Relaxed structures from a DFT study of N on P's site at the P core of the 90° Shockley partial in InP (F-43m)

They can include metastable forms and reference structures, such as a clean host or a free molecule. Learned potentials proposed many of the starting structures, and made any amorphous part.

The defect in the dipole's cell (In288NP287), relaxed in r2SCAN:
576
Lattice="20.4103 -20.5032 0.021 22.9027 20.5032 -0.0398 0 0 16.707" pbc="T T T"
P 11.398 -10.667 0.014
P 21.135 -7.259 0.001
P 28.304 -7.259 0.003
In 8.946 -6.365 0.015
In 23.544 -6.392 -0.001
In 30.707 -6.433 0.025
P 30.783 -3.864 0.011
P 37.699 -3.942 -0.004
P 8.849 -3.811 0.014
P 23.693 -3.829 -0.006
In 3.964 -2.977 0.005
In 18.927 -2.985 -0.004
P 19.365 -0.451 -0.009
In 1.106 0.423 0.001
In 8.185 0.407 0.033
P 36.877 2.928 -0.007
P 22.072 2.994 -0.012
In 17.378 3.899 -0.006
In 24.485 3.877 -0.016
P 17.446 6.442 0.003
P 24.596 6.431 -0.007
P 31.876 6.364 0.036
In 19.838 7.277 -0.009
In 27.017 7.27 0
In 34.301 7.252 -0.008
P 12.673 9.791 -0.019
P 19.857 9.827 -0.004
P 27.046 9.83 -0.006
In 15.074 10.619 0.02
In 29.464 10.687 0.005
P 22.193 13.242 -0.023
P 29.436 13.249 -0.016
In 17.406 14.012 -0.01
In 24.594 14.103 -0.025
P 3.531 -0.44 0.066
In 31.861 3.784 0.111
P 15.018 13.168 0.084
In 14.545 0.593 0.195
In 33.187 -3.093 0.291
P 33.936 -0.621 0.906
In 12.055 0.595 1.463
P 36.009 -0.638 1.744
P 12.751 -3.719 1.928
In 12.668 -6.297 2.029
P 30.047 -0.493 2.006
In 40.846 0.434 2.038
In 25.385 0.457 1.991
P 11.427 3.04 2.012
In 6.758 3.898 2.031
In 13.789 3.941 2.046
In 9.07 7.284 2.029
In 23.228 17.506 2.049
P 22.841 20.052 2.045
P 17.621 -17.518 2.088
In 20.033 -16.652 2.094
P 19.911 -14.097 2.092
P 27.086 -14.057 2.066
In 15.025 -13.267 2.097
In 22.319 -13.241 2.09
P 15.023 -10.687 2.093
P 22.285 -10.682 2.087
P 29.465 -10.676 2.076
In 31.882 -9.903 2.087
In 10.207 -9.762 2.115
In 17.454 -9.825 2.094
In 24.686 -9.817 2.088
P 31.854 -7.363 2.093
P 17.512 -7.258 2.099
P 24.719 -7.259 2.086
P 10.226 -7.176 2.102
In 19.94 -6.403 2.092
In 27.118 -6.41 2.085
P 5.221 -3.814 2.106
P 20.097 -3.842 2.096
P 27.221 -3.847 2.076
In 36.523 -3.152 2.102
In 22.521 -2.962 2.079
In 29.621 -3.035 2.094
In 7.645 -2.912 2.14
In 15.278 -2.928 2.058
P 15.907 -0.442 2.116
P 22.946 -0.422 2.057
In 4.783 0.432 2.13
In 18.279 0.425 2.107
P 4.393 2.979 2.07
P 18.508 2.982 2.082
P 25.705 3.004 2.062
In 35.542 3.718 2.079
In 28.16 3.829 2.072
In 20.899 3.856 2.083
P 35.502 6.317 2.068
P 21.007 6.412 2.085
P 28.24 6.396 2.082
P 13.846 6.475 2.081
In 30.673 7.243 2.132
In 16.252 7.259 2.093
In 23.402 7.29 2.084
P 16.264 9.805 2.115
P 23.428 9.849 2.082
P 30.697 9.823 2.096
In 18.656 10.656 2.094
In 25.84 10.7 2.082
P 18.595 13.207 2.094
P 25.812 13.26 2.072
In 20.982 14.071 2.076
In 28.227 14.129 2.077
P 20.844 16.628 2.057
In 34.238 -6.55 2.223
P 7.237 -0.374 2.252
P 33.028 2.887 2.25
P 34.173 -4.01 2.41
In 32.352 0.416 2.65
P 12.319 -0.419 3.855
In 28.828 0.434 4.04
In 37.091 0.418 3.993
In 11.643 -2.884 4.088
P 39.569 -0.458 4.059
P 26.438 -0.417 4.139
P 14.925 2.972 4.12
P 36.848 2.963 4.148
P 7.877 3.108 4.142
In 39.287 3.835 4.128
In 10.269 3.94 4.112
P 10.262 6.484 4.119
P 24.438 16.646 4.142
In 19.649 17.499 4.144
P 21.227 -17.521 4.18
In 23.628 -16.661 4.183
P 16.273 -14.108 4.178
P 23.507 -14.105 4.178
In 18.695 -13.248 4.178
In 25.903 -13.249 4.172
P 11.402 -10.679 4.202
P 18.672 -10.687 4.176
P 25.858 -10.695 4.173
In 28.257 -9.868 4.166
In 13.82 -9.769 4.175
In 21.088 -9.829 4.176
P 21.138 -7.269 4.175
P 28.25 -7.324 4.172
P 13.854 -7.184 4.152
In 30.665 -6.594 4.185
In 16.306 -6.366 4.183
In 23.542 -6.396 4.172
In 9.026 -6.236 4.194
P 30.642 -4.069 4.165
P 37.709 -3.916 4.207
P 16.429 -3.802 4.19
P 23.685 -3.838 4.168
P 9.063 -3.63 4.199
In 3.938 -2.989 4.184
In 18.897 -2.964 4.179
In 26.087 -2.968 4.165
P 3.537 -0.447 4.173
P 19.363 -0.433 4.234
In 1.132 0.43 4.151
In 14.716 0.399 4.193
In 21.791 0.441 4.177
P 22.087 2.992 4.166
P 29.35 2.954 4.187
In 17.313 3.829 4.163
In 24.501 3.868 4.157
P 17.413 6.388 4.181
P 24.613 6.43 4.165
P 31.872 6.355 4.246
In 19.808 7.245 4.177
In 34.304 7.237 4.165
In 12.661 7.288 4.169
In 27.032 7.285 4.166
P 12.666 9.828 4.179
P 19.843 9.8 4.185
P 27.072 9.853 4.166
In 15.083 10.607 4.224
In 22.235 10.671 4.214
In 29.494 10.735 4.178
P 22.184 13.226 4.171
P 29.505 13.315 4.16
In 17.409 14.031 4.195
In 24.583 14.091 4.161
In 31.845 3.775 4.335
P 15.039 13.147 4.269
In 8.359 0.588 4.382
In 32.93 -3.128 4.487
P 32.254 -0.637 5.126
In 10.845 0.588 5.654
P 30.175 -0.63 5.948
P 36.123 -0.508 6.137
In 40.818 0.428 6.146
In 29.585 -3.124 6.238
P 11.435 3.038 6.176
In 20.889 3.85 6.248
In 13.826 3.857 6.224
In 28.121 3.863 6.249
P 13.843 6.415 6.24
In 9.068 7.277 6.22
P 25.797 13.237 6.249
In 28.207 14.103 6.239
P 20.844 16.61 6.239
In 23.219 17.514 6.227
P 22.846 20.065 6.192
P 17.598 -17.522 6.26
In 20.017 -16.663 6.266
P 19.901 -14.105 6.269
P 27.083 -14.066 6.274
In 22.311 -13.25 6.267
In 15.069 -13.224 6.268
P 15.046 -10.657 6.257
P 22.277 -10.69 6.266
P 29.455 -10.677 6.259
In 31.862 -9.88 6.286
In 10.188 -9.769 6.291
In 17.475 -9.814 6.264
In 24.678 -9.826 6.258
P 17.527 -7.254 6.257
P 24.707 -7.271 6.263
P 31.848 -7.338 6.298
P 10.22 -7.182 6.282
In 19.951 -6.4 6.262
In 27.109 -6.444 6.264
In 12.663 -6.302 6.265
P 27.189 -3.888 6.261
P 5.198 -3.847 6.263
P 20.105 -3.843 6.257
P 12.736 -3.718 6.271
In 36.509 -3.056 6.276
In 22.527 -2.966 6.26
In 7.609 -2.923 6.263
In 15.245 -2.913 6.301
P 6.99 -0.435 6.314
P 22.953 -0.425 6.267
In 4.621 0.422 6.298
In 18.121 0.433 6.307
In 25.352 0.493 6.258
P 4.381 2.981 6.258
P 18.487 2.979 6.255
P 25.671 3.046 6.278
In 35.637 3.841 6.278
In 6.757 3.886 6.258
P 21.005 6.407 6.264
P 28.226 6.421 6.266
P 35.553 6.402 6.254
In 16.239 7.246 6.272
In 23.41 7.278 6.254
In 30.656 7.271 6.311
P 16.289 9.795 6.313
P 23.429 9.831 6.341
P 30.661 9.844 6.294
In 18.698 10.64 6.301
In 25.838 10.674 6.256
P 18.606 13.188 6.278
In 20.999 14.037 6.285
In 34.241 -6.534 6.368
P 15.661 -0.376 6.417
P 33.217 2.938 6.432
P 34.191 -3.989 6.485
In 33.844 0.462 6.821
P 10.57 -0.438 8.031
In 29.128 0.44 8.192
In 37.362 0.399 8.169
In 25.895 -13.201 8.346
P 25.875 -10.65 8.349
In 28.281 -9.818 8.345
P 13.889 -7.231 8.328
P 16.484 -3.84 8.345
P 23.695 -3.83 8.35
In 11.263 -2.907 8.262
In 26.1 -2.948 8.343
P 39.747 -0.463 8.278
P 19.367 -0.443 8.346
P 26.64 -0.417 8.262
In 21.767 0.459 8.333
P 36.877 2.932 8.345
P 7.933 2.977 8.324
P 22.073 3.012 8.346
P 29.389 2.981 8.312
P 15.008 3.107 8.336
In 10.293 3.892 8.275
In 39.291 3.85 8.323
P 10.256 6.441 8.301
In 12.658 7.246 8.325
In 34.302 7.25 8.347
P 12.658 9.79 8.338
P 29.42 13.24 8.341
In 24.579 14.1 8.34
P 24.45 16.654 8.315
In 19.642 17.482 8.319
P 21.216 -17.525 8.356
In 23.614 -16.659 8.361
P 16.278 -14.093 8.361
P 23.51 -14.099 8.356
In 18.7 -13.238 8.36
P 11.404 -10.669 8.377
P 18.672 -10.676 8.357
In 13.833 -9.801 8.352
In 21.089 -9.821 8.355
P 21.136 -7.26 8.356
P 28.303 -7.261 8.354
In 8.935 -6.373 8.372
In 16.331 -6.394 8.35
In 23.546 -6.393 8.353
In 30.705 -6.433 8.375
P 30.782 -3.865 8.362
P 37.694 -3.936 8.353
P 8.842 -3.818 8.368
In 3.958 -2.987 8.36
In 18.929 -2.979 8.352
P 3.528 -0.448 8.418
In 1.105 0.422 8.354
In 8.179 0.399 8.391
In 17.384 3.902 8.35
In 24.47 3.933 8.37
P 17.449 6.444 8.36
P 31.879 6.36 8.393
P 24.57 6.505 8.394
In 19.836 7.286 8.359
In 27.009 7.275 8.35
P 19.927 9.831 8.403
P 26.964 9.829 8.396
In 15.054 10.622 8.383
In 29.405 10.681 8.389
P 15.01 13.171 8.442
P 22.211 13.166 8.385
In 17.397 14.018 8.356
In 14.548 0.594 8.55
In 31.865 3.782 8.466
In 33.186 -3.09 8.642
In 22.38 10.587 8.594
P 33.934 -0.618 9.256
In 12.056 0.593 9.815
P 36.006 -0.633 10.096
P 12.751 -3.719 10.281
In 25.384 0.468 10.344
P 17.622 -17.512 10.442
In 20.034 -16.651 10.447
P 19.911 -14.096 10.445
P 27.083 -14.06 10.419
In 22.319 -13.241 10.444
P 15.03 -10.688 10.446
P 22.286 -10.683 10.441
P 29.453 -10.678 10.43
In 31.867 -9.902 10.441
In 17.459 -9.823 10.448
In 24.686 -9.819 10.441
P 31.846 -7.362 10.446
P 24.721 -7.262 10.439
In 19.942 -6.401 10.445
In 27.12 -6.416 10.438
In 12.666 -6.297 10.383
P 27.226 -3.855 10.429
P 20.099 -3.839 10.45
In 22.523 -2.959 10.433
In 29.624 -3.038 10.448
In 15.281 -2.921 10.411
P 30.052 -0.497 10.359
P 22.948 -0.416 10.411
In 40.845 0.442 10.392
P 4.39 2.975 10.423
P 11.428 3.038 10.365
P 18.537 3.012 10.437
P 25.705 3.018 10.416
In 35.544 3.719 10.433
In 28.163 3.836 10.426
In 6.754 3.895 10.384
In 13.79 3.94 10.399
In 20.931 3.916 10.437
P 35.505 6.316 10.422
P 28.234 6.4 10.436
P 13.843 6.475 10.434
P 21.067 6.491 10.44
In 9.066 7.281 10.382
In 16.248 7.261 10.446
In 23.408 7.593 10.436
N 23.432 9.84 10.435
P 30.683 9.818 10.449
In 18.645 10.65 10.447
In 25.55 10.595 10.434
P 18.595 13.206 10.448
P 25.752 13.18 10.425
In 20.984 14.078 10.429
In 28.178 14.075 10.43
P 20.839 16.632 10.41
In 23.223 17.507 10.402
P 22.838 20.053 10.399
In 15.028 -13.267 10.451
In 10.196 -9.764 10.469
P 17.515 -7.256 10.452
P 10.222 -7.179 10.455
P 5.197 -3.855 10.459
In 36.516 -3.146 10.456
In 7.624 -2.937 10.493
P 15.916 -0.432 10.47
In 4.776 0.427 10.483
In 18.29 0.448 10.46
In 30.667 7.237 10.485
P 16.254 9.806 10.469
In 34.227 -6.544 10.576
P 7.225 -0.393 10.605
P 33.032 2.884 10.604
P 34.167 -4.005 10.763
In 32.354 0.415 11.005
P 12.321 -0.421 12.206
In 37.086 0.422 12.346
In 22.371 10.573 12.274
In 11.639 -2.886 12.439
P 39.565 -0.447 12.41
In 28.831 0.433 12.391
P 21.226 -17.522 12.534
In 23.627 -16.661 12.536
P 16.274 -14.107 12.533
P 23.506 -14.106 12.532
In 25.902 -13.25 12.525
In 18.696 -13.247 12.532
P 11.408 -10.681 12.546
P 18.674 -10.687 12.53
P 25.856 -10.696 12.528
In 28.254 -9.87 12.523
In 13.824 -9.768 12.525
In 21.09 -9.829 12.529
P 21.139 -7.269 12.528
P 28.249 -7.326 12.528
P 13.855 -7.184 12.504
In 30.663 -6.594 12.542
In 16.307 -6.363 12.535
In 23.544 -6.398 12.525
In 9.014 -6.244 12.543
P 30.642 -4.069 12.521
P 16.431 -3.799 12.542
P 23.687 -3.839 12.519
P 9.056 -3.638 12.549
In 3.934 -2.997 12.537
In 18.898 -2.958 12.53
In 26.09 -2.974 12.515
P 3.534 -0.453 12.528
P 26.444 -0.424 12.481
In 1.131 0.429 12.505
In 14.718 0.4 12.545
In 21.793 0.455 12.526
P 14.93 2.973 12.471
P 22.089 3.01 12.516
P 29.355 2.952 12.536
P 36.848 2.966 12.503
P 7.875 3.1 12.492
In 17.318 3.832 12.514
In 39.288 3.836 12.484
In 10.266 3.937 12.463
In 24.486 3.926 12.479
P 17.416 6.391 12.531
P 10.258 6.481 12.472
P 24.586 6.506 12.47
In 34.305 7.235 12.517
In 12.656 7.287 12.522
In 19.806 7.255 12.515
In 27.023 7.291 12.524
P 12.65 9.827 12.529
P 19.916 9.805 12.484
P 26.989 9.852 12.469
In 29.434 10.728 12.501
P 22.201 13.151 12.47
P 29.488 13.306 12.509
In 17.399 14.036 12.536
In 24.568 14.089 12.503
P 24.433 16.642 12.495
In 19.641 17.514 12.488
P 37.705 -3.91 12.557
P 19.366 -0.425 12.587
P 31.875 6.352 12.597
In 15.062 10.61 12.567
P 15.03 13.15 12.618
In 8.357 0.579 12.73
In 31.849 3.773 12.688
In 32.929 -3.127 12.843
P 32.255 -0.636 13.482
In 10.845 0.587 14.002
P 30.175 -0.629 14.303
P 36.122 -0.508 14.491
In 40.818 0.428 14.5
P 11.434 3.037 14.526
P 23.43 9.832 14.525
P 22.846 20.065 14.547
P 17.599 -17.522 14.616
In 20.018 -16.663 14.62
P 19.901 -14.104 14.623
P 27.083 -14.066 14.627
In 22.311 -13.25 14.622
In 15.069 -13.224 14.621
P 15.046 -10.657 14.609
P 22.277 -10.69 14.621
P 29.455 -10.678 14.615
In 31.862 -9.88 14.644
In 10.188 -9.768 14.625
In 17.475 -9.814 14.617
In 24.678 -9.827 14.614
P 17.527 -7.254 14.609
P 24.707 -7.271 14.617
P 10.219 -7.182 14.628
In 19.951 -6.4 14.613
In 27.109 -6.444 14.619
In 12.662 -6.302 14.615
P 27.189 -3.888 14.615
P 5.198 -3.847 14.616
P 20.105 -3.843 14.606
P 12.737 -3.717 14.621
In 29.585 -3.124 14.594
In 36.509 -3.057 14.63
In 22.527 -2.966 14.608
In 7.61 -2.923 14.617
P 22.954 -0.424 14.611
In 4.622 0.422 14.649
In 25.352 0.494 14.588
P 4.381 2.981 14.61
P 18.487 2.979 14.608
P 25.672 3.046 14.582
In 35.637 3.841 14.633
In 6.757 3.885 14.608
In 13.825 3.857 14.574
In 20.889 3.85 14.604
In 28.121 3.863 14.594
P 13.843 6.415 14.59
P 21.004 6.408 14.605
P 28.226 6.421 14.613
P 35.553 6.402 14.608
In 16.239 7.246 14.621
In 9.068 7.277 14.574
In 23.409 7.279 14.601
P 16.289 9.795 14.635
P 30.661 9.844 14.601
In 18.699 10.639 14.583
In 25.839 10.674 14.603
P 18.606 13.188 14.608
P 25.797 13.237 14.591
In 20.998 14.037 14.566
In 28.207 14.103 14.594
P 20.844 16.61 14.564
In 23.22 17.514 14.58
P 31.848 -7.338 14.654
In 34.241 -6.535 14.722
In 15.245 -2.912 14.653
P 6.99 -0.435 14.669
In 18.121 0.433 14.661
In 30.655 7.272 14.657
P 34.191 -3.99 14.841
P 15.66 -0.376 14.77
P 33.217 2.938 14.787
In 33.845 0.461 15.179
P 10.574 -0.435 16.381
In 29.124 0.441 16.544
In 37.364 0.394 16.523
In 11.268 -2.903 16.613
P 39.749 -0.474 16.63
P 26.634 -0.411 16.605
In 10.296 3.894 16.627
P 21.217 -17.524 16.71
In 23.615 -16.658 16.714
P 16.277 -14.094 16.715
P 23.511 -14.098 16.71
In 18.698 -13.238 16.714
In 25.896 -13.2 16.7
P 18.67 -10.676 16.712
P 25.877 -10.649 16.704
In 13.829 -9.801 16.702
In 21.087 -9.821 16.709
In 28.283 -9.816 16.702
P 13.887 -7.231 16.68
In 16.329 -6.396 16.702
P 16.482 -3.843 16.698
In 26.097 -2.943 16.693
In 21.766 0.446 16.682
P 7.935 2.984 16.675
P 29.385 2.983 16.662
P 15.003 3.106 16.688
In 39.29 3.849 16.679
P 10.26 6.444 16.654
In 12.663 7.248 16.678
In 22.249 10.688 16.654
P 24.456 16.659 16.667
In 19.65 17.467 16.664
